| Formula | Symmetry | System | Theory | Density of states within about 0.2 eV of the Fermi energy [states/eV per atom] |
|---|---|---|---|---|
| Al3Cu2 | C2/m | (010) facet, d_slab = 8.7 Å | PBE+D3(BJ) | 0.359 |
| WMo6 | C2/m | (100) surface, 9.0 Å film | revPBE | 0.824 |